## amorphous Al2O3 surface with OH at an areal density of 7.2 nm⁻², Ta atom (bonded to 5 Cl, and to O of the surface) of intact adsorbed TaCl5, θ = 0.90 nm⁻²
r2SCAN+rVV10 results
remark: one small patch, and a learned potential made the glass; the surface is metastable, as it has a lower form; a bond of the surface opens
length of the shortest tantalum–chlorine bond: 2.28 angstrom
maximum bond distance r_max(Ta–Cl): 2.54 angstrom
bond length between adsorbate Ta and surface O: 1.84 angstrom
z − z(top heavy atom of the adsorbate-free surface): 1.1 angstrom